Calculated properties

V5SiC2 [I4/mcm, #140], phosphorus interstitial by DFT (r2SCAN) => change of the cell's net moment with one P atom added 0.00 μB
MgZr4N5 (magnesium zirconium nitride) [I4/m, #87], phosphorus interstitial by DFT (r2SCAN) => change of the cell's net moment with one P atom added 0.00 μB
Ti8C3N2 [C2/m, #12], phosphorus interstitial by DFT (r2SCAN) => change of the cell's net moment with one P atom added 0.00 μB
Hf3GaC [Cmcm], interstitial P by DFT (r2SCAN) => change of the cell's net moment with one P atom added 0.00 μB